Task: estimate the GGA-PBEsol result for Cu diffusion along the Σ19 (331)[1-10] symmetric tilt grain boundary in fcc Al (remark: the same calculation in r2SCAN missed its lab check).
Answer: energy change on segregation from the lowest-energy site in bulk Al (negative if energetically favourable) -0.40 eV